Simulation summary

clean GaN(0001) 2x2, Ga adatom model, reaction NH3(g) → NH2* + H* (dissociative adsorption; NH2 goes to the Ga rest atom and H to the Ga adatom) at an adatom and the nearest rest atom (bare Ga and bare Ga), surface cell area 1.05 nm² / RPBE//r2SCAN+rVV10 (remark: r2SCAN+rVV10 missed its lab check on barriers) / activation barrier from the adsorbed state 1.20 eV / transition-state energy relative to the separated reactants 0.17 eV / E<sub>a</sub>,rev 0.73 eV
In<sub>0.25</sub>Ga<sub>0.75</sub>N(000-1):H, reaction Mg(C5H5)2(g) + H* → MgC5H5* + C5H6(g) (exchange with a surface group; the molecule's C atom bonds to the surface group's H atom, and the rest of the molecule stays on the surface) at a surface N atom, H adatoms at 0.75 per surface atom, 1.11 nm² cell / RPBE//r2SCAN+rVV10 (remark: not checked against measurements; a higher saddle may lie on the way; a lower path may exist; one random arrangement of the alloy) / activation barrier from the adsorbed state 2.43 eV / transition-state energy relative to the separated reactants 2.65 eV / reverse activation barrier measured from the adsorbed final state 2.11 eV / overall kinetic barrier for reaction and desorption (largest cumulative climb between any state and a later one) 2.65 eV